Simulation summary

compound, space group, system, functional, result
TiSnTe4, P3m1, -, vdW-DF3-opt1, electronic density of states near the Fermi level (within about 0.2 eV) 0.613 states/eV per atom
VCrPt4, Pmmm, -1.5% uniaxial strain along [010], SevenNet-l3i5 (machine-learned potential), lowest Γ-point phonon frequency excluding acoustic modes (imaginary reported as negative) 55.84 cm^-1